DFT results

Formula; Symmetry; Method; Excess enthalpy over a mechanical mixture of Cm SnGeSb4Te8 and Cm SnGeSb4S8 [meV/atom]
ordered Sn0.5Ge0.5Sb2Te2.5S1.5; Cm, no. 8; LDA; 25.78